Calculated properties

DFT (r2SCAN) gives MnNi3Se4 (manganese nickel selenide) in P-43m a density of states within about 0.4 eV of the Fermi energy of 0.629 states/eV per atom.
AM05 predicts that a neutral Rh_Cu center in CuRhF6 (copper rhodium fluoride) in R-3 (32-atom supercell, referenced to the pure elements) has a ΔEf of -0.23 eV.
hybrid DFT (HSE06) gives the (101) facet of Nb4VMn5 intermetallic in P4/mmm (8.8 Å thick) a work function φ of 3.68 eV.
MGGAC gives Ca2Pt5P2 (calcium platinum phosphide) in P4/mmm a density of states within about 0.4 eV of the Fermi energy of 0.305 states/eV per atom.
DFT (r2SCAN) predicts that Ag2GeHgTe4(100) in I-42m (15.8 Å thick) has a computed electronic band gap of 0.68 eV.
SOGGA11-X gives a neutral In-on-As antisite (site 3 of 3) in InGaAsSb in Pmm2 (24-atom cell) (remark: doubtful: the moment doesn't fit the electron count, so bands are partly filled on this k-mesh) a computed energy separation between the highest filled and lowest empty states of 0.000 eV, a net spin magnetization integrated over the cell of 0.500 μ_B and a maximum atom-resolved spin moment of 0.099 μ_B.
DFT (PBEsol) predicts that N substituting for C in Y2MnAuC in P4/mmm (1 in 6) has a density of states within about 0.4 eV of the Fermi energy of 0.713 states/eV per atom, a net spin magnetization integrated over the cell of 0.000 μ_B and a maximum atom-resolved spin moment of 2.227 μ_B.
RS-DDH gives Nb substituting for Hf in Rb2Ag2HfS4 in C222 (1 in 4) a computed largest spacing between adjacent energy levels near the Fermi level of 1.754 eV, a computed energy separation between the highest filled and lowest empty states of 1.648 eV, a net spin magnetization integrated over the cell of 1 μ_B and a maximum atom-resolved spin moment of 0.610 μ_B.
hybrid DFT (HSE06) gives MnPdPt4 intermetallic in C2/m (remark: not the ground state; doubtful) an enthalpy of formation of -0.36 eV atom⁻¹.
DFT (r2SCAN) predicts that Ag substituting for Au in LaAuZn2Ge in I4mm (1 in 5) has a substitutional energy of 0.92 eV.
HISS predicts that MoCo3Ni4 intermetallic in I4/mmm has a magnetic moment of 1.03 μB/atom.
DFT (r2SCAN) gives a (100) film of VW (about 8 Å thick) (remark: doubtful) a density of states within about 0.2 eV of the Fermi energy of 0.882 states/eV per atom, a spin polarization near EF of 39.61 % and a maximum atom-resolved spin moment of 1.797 μ_B.
HISS predicts that the (010) facet of KAs2 (potassium arsenide) in C2/m (10.9 Å thick) has a computed electronic band gap of 0.76 eV.
hybrid DFT (HSE06) gives the (11-20) facet of Rb2LiCoCl6 (rubidium lithium cobalt chloride) in P-3m1 (10.3 Å thick) a computed minimum vertical band gap of 3.118 eV.
HISS predicts that O6SbSr2Y in R-3 has a computed minimum vertical band gap of 6.995 eV.
RS-DDH gives a W_Mg center in Mg3N2 (magnesium nitride) in Ia-3 (sublattice concentration 1/24) a computed largest spacing between adjacent energy levels near the Fermi level of 1.580 eV, a computed energy separation between the highest filled and lowest empty states of 0.891 eV, a net spin magnetization integrated over the cell of 2 μ_B and a maximum atom-resolved spin moment of 1.282 μ_B. When undoped Mg3N2 (anti-bixbyite, Ia-3) is measured, the band gap is 2.8 eV.
DFT (PBEsol) predicts that Mn2Ga2Sn intermetallic in P-3m1 has a cell volume per atom of 16.2 Å³/atom.
DFT (r2SCAN) predicts that a Ni_Pt center (next to 2 Pt, 4 Si, 4 Ti and 2 Zr) in ordered Zr0.5Ti0.5PtSi in Pmc21 (sublattice concentration 1/8) has an a of 3.841 Å, a b lattice parameter of 7.410 Å, a lattice constant c of 6.486 Å, an average distance from the dopant site to its 12 nearest neighbors of 2.740 Å and a ΔV/V (per-atom volumes) of -1.276 %.
DFT (PBEsol) predicts that InAl2NAs2 in P3m1 has a bulk modulus B0 of 82 GPa.
hybrid DFT (HSE06) gives the (11-20) facet of CaLa2ZrO6 (calcium lanthanum zirconium oxide) in R-3 (8.9 Å thick) a mean distance to the closest neighbouring atom of 2.145 Å, a z_max − z_min of the slab's atomic positions of 7.654 Å and a minimum distance between any two atoms of 1.955 Å.
r2SCAN+D3(BJ) gives the (001) facet of InTaO4 (indium tantalum oxide) in C2/m (6.6 Å thick) an E_surf of 1.36 J m-2.
DFT (r2SCAN) predicts that Ge2Hf2Ru3SiZr in Amm2 has a density of 10.66 g/cm3, a mean distance to the closest neighbouring atom of 2.579 Å, an a of 3.665 Å, a b lattice parameter of 11.67 Å, a lattice constant c of 6.737 Å and a Hf–neighbour distance averaged over the 11 closest atoms of 2.886 Å.
r2SCAN+rVV10 predicts that Ti substituting for Al (next to 6 Al and 6 Co) in Co2Al5 in P63/mmc (1 in 20) has a density of states within about 0.4 eV of the Fermi energy of 0.278 states/eV per atom.
r2SCAN+D3(BJ)-ATM predicts that a Ti_Zn center in ZnMoO4 (zinc molybdenum oxide) in P2/c (sublattice concentration 1/4) has a substitutional energy of -3.33 eV.